Formula, Space group, System, Theory, Remark, Result
BaCuGaP2, "I-4m2, tetragonal", -, vdW-DF-cx, doubtful, density of states within about 0.2 eV of the Fermi level 0.106 states/eV per atom
RuAl2Co, "Fm-3m, cubic", "(110) surface plane, d_slab = 6.2 Å", DFT-PBE, -, density of states within about 0.2 eV of the Fermi level 1.019 states/eV per atom
AuCuSn2, "P-3m1, trigonal", -, DFT-PBE, -, density of states within about 0.2 eV of the Fermi level 0.321 states/eV per atom; mean Fermi velocity 11.35 10⁵ m/s
ordered Si1.5Ge0.5C, "P3m1, trigonal", "(11-20) surface plane, d_slab = 9.8 Å", DFT (LDA), -, density of states within about 0.2 eV of the Fermi level 0.079 states/eV per atom
YAuGe, "P63mc, hexagonal", -, DFT-r2SCAN, doubtful, density of states within about 0.2 eV of the Fermi level 0.108 states/eV per atom
Ta2WCN2, Amm2, -, DFT-PBEsol, -, density of states within about 0.2 eV of the Fermi level 0.086 states/eV per atom
Cu3Ni, Pm-3m, "(111) surface, 8.2 Å film", WC, -, density of states within about 0.2 eV of the Fermi level 0.518 states/eV per atom
rock-salt TaC, Fm-3m, "(001) surface, 6.7 Å film", WC, -, density of states within about 0.2 eV of the Fermi level 0.322 states/eV per atom